First-principles data

TiPdNiAl (space group F-43m), (110) surface, 10.6 Å film by vdW-DF-cx (remark: doubtful: it includes the strain energy of another functional's geometry) → γ$_{surf}$ 2.07 J m⁻²
tetragonal strontium ruthenium phosphide SrRuP (space group P4/nmm, #129), (100) slab, thickness t = 8.0 Å by HSE06 hybrid DFT (remark: doubtful: it includes the strain energy of another functional's geometry) → γ$_{surf}$ 1.23 J m⁻²
orthorhombic ordered Sc$_{4}$Al$_{0.5}$In$_{0.5}$BiN$_{2}$ (space group Imm2, #44) by DFT (PBEsol) → E$_{f}$ -1.27 eV/atom
Ba-La-Au compound BaLaAu$_{4}$, (11$\bar{2}$0)-oriented film, thickness ≈ 7 Å, indices referred to the ordered cell, Ag substituted for the outermost Au by HSE06 hybrid DFT → theoretical bandgap energy 0.00 eV
hexagonal Hf-Zr compound HfZr$_{2}$ (space group P6/mmm, #191), (10$\bar{1}$0) slab, thickness t = 4.3 Å by r2SCAN meta-GGA → γ$_{surf}$ 2.05 J m⁻²
Ba3CaTe4 (space group P2/c), neutral Ar interstitial, 32-atom cell, from the pure elements by HSE06 hybrid DFT (remark: doubtful: it includes the strain energy of another functional's geometry) → formation energy E$_{f}$ 2.15 eV
cubic Mg-Mn-Rh-Pt compound MgMnRhPt (space group F$\bar{4}$3m, #216), (110) slab, thickness t = 6.5 Å by DFT (PBEsol) → γ$_{surf}$ 1.83 J m⁻²
cubic ordered W$_{0.375}$Mo$_{0.625}$ (space group Im$\bar{3}$m, #229), neutral C in an interstitial position (C$_{i}$), 32-site supercell, μ_W at the W-rich limit by DFT (PBEsol) → formation energy E$_{f}$ 1.68 eV
MgSc6HfO12 (space group C2), neutral Hf-on-Sc antisite (site 2 of 4), 40-atom cell by r2SCAN meta-GGA → net spin magnetization integrated over the cell 1 Bohr magnetons, maximum atom-resolved spin moment 0.192 Bohr magnetons
Ta-W compound Ta$_{3}$W, (110)-oriented film, ≈9-Å-thick layer by r2SCAN meta-GGA → electronic DOS in a window of about ±0.2 eV centered on the Fermi energy 1.014 states/eV per atom
rhombohedral Mg-Fe-Co compound Mg$_{2}$FeCo$_{3}$ (space group R$\bar{3}$m, #166), Ni incorporated on the Co sublattice (NiCo), 1 out of 12 by HSE06 hybrid DFT (remark: doubtful: the cell isn't fully relaxed) → electronic DOS in a window of about ±0.4 eV centered on the Fermi energy 0.262 states/eV per atom, spin polarization near the Fermi level 1.60 %, net spin magnetization integrated over the cell 33.28 Bohr magnetons, maximum atom-resolved spin moment 3.365 Bohr magnetons
rhombohedral scandium indium selenide ScIn$_{2}$Se$_{4}$ (space group R$\bar{3}$m, #166), two-dimensional crystal, 1-layer-thick film by DFT-LDA → cleavage energy 0.32 J m⁻²
orthorhombic vanadium gallium oxide VGaO$_{3}$ (space group Cmcm, #63), (010) slab, thickness t = 18.1 Å by optB88-vdW (remark: not the ground state) → electronic DOS in a window of about ±0.2 eV centered on the Fermi energy 0.374 states/eV per atom, spin polarization near the Fermi level 100 %, maximum atom-resolved spin moment 1.893 Bohr magnetons
Fe2Pt3Al (space group Cmmm), (010) surface, 11.7 Å film by r2SCAN meta-GGA → workfunction 4.93 eV
trigonal Sr-Au-Ag-Zn compound SrAu$_{2}$AgZn$_{2}$ (space group P$\bar{3}$m1, #164), (10$\bar{1}$0) slab, thickness t = 7.7 Å by r2SCAN+SOC → workfunction 4.36 eV
Zr4AuIn3 (space group P4/mmm), neutral In vacancy (site 1 of 2), 32-atom cell, from the pure elements by HSE06 hybrid DFT (remark: doubtful: it includes the strain energy of another functional's geometry) → formation energy E$_{f}$ 2.84 eV